First-principles data

## Ga3MnHf2 (space group P63/mmc)
DFT-r2SCAN results
5d orbital population per Hf atom (occupied states): 3.1
Hf 5d-band center vs. EF (occupied states): -1.92 eV
3d orbital population per Mn atom (occupied states): 5.6
Mn 3d-band center vs. EF (occupied states): -2.63 eV
4s orbital population per Ga atom (occupied states): 1.0
Ga 4s-band center vs. EF (occupied states): -7.27 eV

## CdMn2P4O14 (space group P-1)
r²SCAN+U results
4d orbital population per Cd atom (occupied states): 10
Cd 4d-band center vs. VBM (occupied states): -6.63 eV
3d orbital population per Mn atom (occupied states): 4.8
Mn 3d-band center vs. VBM (occupied states): -3.49 eV
3p orbital population per P atom (occupied states): 1.1
P 3p-band center vs. VBM (occupied states): -5.88 eV

## K3Np3HfS8 (space group R-3m)
r²SCAN+rVV10 results
3p orbital population per K atom (occupied states): 6.0
K 3p-band center vs. VBM (occupied states): -14.62 eV
6d orbital population per Np atom (occupied states): 1.9
5f orbital population per Np atom (occupied states): 4.2
Np 5f-band center vs. VBM (occupied states): -0.79 eV
5d orbital population per Hf atom (occupied states): 2.5

## Fe3La2B5 (space group C2)
DFT-r2SCAN results
2p orbital population per B atom (occupied states): 2.5
B 2p-band center vs. EF (occupied states): -3.82 eV

## BiGdO2I2 (space group P4mm)
r²SCAN+rVV10 results
5d orbital population per Gd atom (occupied states): 1.4
Gd 5d-band center vs. VBM (occupied states): -3.27 eV
4f orbital population per Gd atom (occupied states): 7.1
Gd 4f-band center vs. VBM (occupied states): -3.83 eV
6s orbital population per Bi atom (occupied states): 1.8
Bi 6s-band center vs. VBM (occupied states): -8.98 eV

## Cs2NaAu3C6N6 (space group P63/mmc)
DFT-r2SCAN results
5p orbital population per Cs atom (occupied states): 6.0
Cs 5p-band center vs. VBM (occupied states): -6.92 eV
5d orbital population per Au atom (occupied states): 9.5
Au 5d-band center vs. VBM (occupied states): -2.55 eV
2p orbital population per C atom (occupied states): 2.6
C 2p-band center vs. VBM (occupied states): -3.57 eV

## GaPbCl3 (space group C2/m)
r²SCAN+rVV10 results
6s orbital population per Pb atom (occupied states): 2.0
Pb 6s-band center vs. VBM (occupied states): -6.41 eV
6p orbital population per Pb atom (occupied states): 1.2
4s orbital population per Ga atom (occupied states): 1.9
Ga 4s-band center vs. VBM (occupied states): -2.43 eV
4p orbital population per Ga atom (occupied states): 0.8

## NpIn2RbBr6 (space group R3)
r²SCAN+U results
4p orbital population per Rb atom (occupied states): 6.0
Rb 4p-band center vs. VBM (occupied states): -10.48 eV
5s orbital population per In atom (occupied states): 1.9
In 5s-band center vs. VBM (occupied states): -2.52 eV
5p orbital population per In atom (occupied states): 0.8
6d orbital population per Np atom (occupied states): 1.7

## AuBiSb2 (space group C2/m)
r²SCAN+rVV10 results
5s orbital population per Sb atom (occupied states): 1.7
Sb 5s-band center vs. EF (occupied states): -9.40 eV
5p orbital population per Sb atom (occupied states): 3.3
Sb 5p-band center vs. EF (occupied states): -3.44 eV

## AgPd(SO4)2 (space group P-1)
DFT-r2SCAN results
4d orbital population per Ag atom (occupied states): 10
Ag 4d-band center vs. VBM (occupied states): -1.15 eV
4d orbital population per Pd atom (occupied states): 8.2
Pd 4d-band center vs. VBM (occupied states): -3.03 eV
3p orbital population per S atom (occupied states): 1.2
S 3p-band center vs. VBM (occupied states): -7.05 eV

## InAu4Ag4 (space group I4/mmm)
DFT-r2SCAN results
4d orbital population per Ag atom (occupied states): 9.8
Ag 4d-band center vs. EF (occupied states): -4.89 eV
5d orbital population per Au atom (occupied states): 9.8
Au 5d-band center vs. EF (occupied states): -4.43 eV
5s orbital population per In atom (occupied states): 1.4
In 5s-band center vs. EF (occupied states): -6.21 eV

## Sn4Pt2Y3 (space group C2/m)
DFT-r2SCAN results
4d orbital population per Y atom (occupied states): 2.0
Y 4d-band center vs. EF (occupied states): -2.41 eV
5d orbital population per Pt atom (occupied states): 9.1
Pt 5d-band center vs. EF (occupied states): -3.47 eV
5s orbital population per Sn atom (occupied states): 1.3
Sn 5s-band center vs. EF (occupied states): -7.96 eV

## Pu2CuLiO8 (space group Cmmm)
r²SCAN+U results
3d orbital population per Cu atom (occupied states): 9.2
Cu 3d-band center vs. EF (occupied states): -2.35 eV
6d orbital population per Pu atom (occupied states): 1.5
Pu 6d-band center vs. EF (occupied states): -4.15 eV
5f orbital population per Pu atom (occupied states): 4.7
Pu 5f-band center vs. EF (occupied states): -2.41 eV

## BiLaNa2Se4 (space group P2/m)
r²SCAN+rVV10 results
4p orbital population per Se atom (occupied states): 4.8
Se 4p-band center vs. VBM (occupied states): -1.54 eV

## La2Ni2InAl (space group Cm)
DFT-r2SCAN results
5s orbital population per In atom (occupied states): 1.1
In 5s-band center vs. EF (occupied states): -5.92 eV
5p orbital population per In atom (occupied states): 2.2
In 5p-band center vs. EF (occupied states): -2.12 eV
3p orbital population per Al atom (occupied states): 2.2
Al 3p-band center vs. EF (occupied states): -2.28 eV

## PbPdIO6 (space group C2)
DFT-r2SCAN results
5p orbital population per I atom (occupied states): 1.5
I 5p-band center vs. VBM (occupied states): -7.49 eV
2p orbital population per O atom (occupied states): 4.8
O 2p-band center vs. VBM (occupied states): -3.92 eV